Crystal & Symmetry & Theory & Result \\
\hline
Nb5As4 & I4/m & DFT (r2SCAN) & 4d-projected local density of states at the Fermi level per eV per niobium atom 0.48; 4s-projected local density of states at the Fermi level per eV per arsenic atom 0.009; 4p-projected local density of states at the Fermi level per eV per arsenic atom 0.13 \\
La2PtCu4Ge3 & P-4m2 & DFT (r2SCAN) & 5d-projected local density of states at the Fermi level per eV per lanthanum atom 0.60; 4f-projected local density of states at the Fermi level per eV per lanthanum atom 0.082; 5d-projected local density of states at the Fermi level per eV per platinum atom 0.33; 3d-projected local density of states at the Fermi level per eV per copper atom 0.14; 4s-projected local density of states at the Fermi level per eV per germanium atom 0.033; 4p-projected local density of states at the Fermi level per eV per germanium atom 0.42 \\